MAX-phase Nb2GeC; r2SCAN meta-GGA; magnetic moment: 0.00 μB per atom